{"compound": "CoF₂ adsorbed on CoSi(100) exposing both Co and Si atoms", "method": "rev-vdW-DF2", "remark": "this method missed its lab check on binding energies; some starts fell apart, so it may be short-lived", "Gibbs adsorption energy within the harmonic approximation at 200 °C and 10 Pa [eV]": -1.78, "Gibbs adsorption energy within the harmonic approximation at 300 °C and 10 Pa [eV]": -1.51, "Gibbs adsorption energy within the harmonic approximation at 400 °C and 10 Pa [eV]": -1.25}
{"compound": "surface-bound SiHI₃ on silicon-terminated C54-TiSi₂(111)", "method": "optB88-vdW//rev-vdW-DF2", "remark": "the same calculation in rev-vdW-DF2 missed its lab check on binding energies; some starts fell apart, so it may be short-lived", "Gibbs adsorption energy within the harmonic approximation at 200 °C and 10 Pa [eV]": 0.59, "Gibbs adsorption energy within the harmonic approximation at 300 °C and 10 Pa [eV]": 0.86, "Gibbs adsorption energy within the harmonic approximation at 400 °C and 10 Pa [eV]": 1.12}
{"compound": "adsorbed H₂ on Ru(101̄5)", "method": "RPBE//rev-vdW-DF2", "remark": "the same calculation in rev-vdW-DF2 missed its lab check on binding energies", "Gibbs adsorption energy within the harmonic approximation at 200 °C and 10 Pa [eV]": 0.49, "Gibbs adsorption energy within the harmonic approximation at 300 °C and 10 Pa [eV]": 0.68, "Gibbs adsorption energy within the harmonic approximation at 400 °C and 10 Pa [eV]": 0.86}
{"compound": "CO adsorbed on Ni/Si-terminated NiSi(111)", "method": "RPBE//rev-vdW-DF2", "remark": "the same calculation in rev-vdW-DF2 missed its lab check on binding energies", "Gibbs adsorption energy within the harmonic approximation at 200 °C and 10 Pa [eV]": 0.49, "Gibbs adsorption energy within the harmonic approximation at 300 °C and 10 Pa [eV]": 0.72, "Gibbs adsorption energy within the harmonic approximation at 400 °C and 10 Pa [eV]": 0.95}